r2SCAN+rVV10 gives Cs2Cu2MgI3Br3 (P21/m) a D_calc of 4.70 g/cc, a decomposition energy ΔEd (compound minus competing phases) of 14 meV atom⁻¹ and an E_coh per atom of 3.11 eV atom⁻¹.

r2SCAN+rVV10 gives In4SbAs3 (P-43m) a D_calc of 5.63 g/cc, a decomposition energy ΔEd (compound minus competing phases) of 18 meV atom⁻¹ and an E_coh per atom of 3.12 eV atom⁻¹.